ordered CsLiSe$_{0.5}$S$_{0.5}$ (P2$_{1}$/m, no. 11); HSE06 hybrid DFT; cell volume per atom: 31.9 Å^3/atom
Li4MgO3 (P2/c); HSE06 hybrid DFT; cell volume per atom: 9.2 Å^3/atom